Computed values

r²SCAN gives AgAl2Zn6 (#12) a real permittivity ε′ at 633 nm of -5.1 and an absorptive part ε_2 of the complex permittivity for 633 nm light of 44.

r²SCAN predicts that RhPd4Pt5 (P4/mmm) has a real permittivity ε′ at 633 nm of -23 and an absorptive part ε_2 of the complex permittivity for 633 nm light of 22.

r²SCAN gives GaIrMg (#24) a real permittivity ε′ at 633 nm of -4.6 and an absorptive part ε_2 of the complex permittivity for 633 nm light of 12.

r²SCAN predicts that Ga2PdPt2ZnZr3 (#38) has a real permittivity ε′ at 633 nm of 9.6 and an absorptive part ε_2 of the complex permittivity for 633 nm light of 29.

r²SCAN gives ordered W0.5Mo0.5 (#227) a real permittivity ε′ at 633 nm of 0.42 and an absorptive part ε_2 of the complex permittivity for 633 nm light of 29.

r²SCAN gives Ca2Ga3Sr2 (#12) a real permittivity ε′ at 633 nm of -7.0 and an absorptive part ε_2 of the complex permittivity for 633 nm light of 14.

r²SCAN predicts that AuMgRh (#8) has a real permittivity ε′ at 633 nm of -3.8 and an absorptive part ε_2 of the complex permittivity for 633 nm light of 16.

r²SCAN gives Pt3Cu2Ag (P-3m1) a real permittivity ε′ at 633 nm of -11 and an absorptive part ε_2 of the complex permittivity for 633 nm light of 17.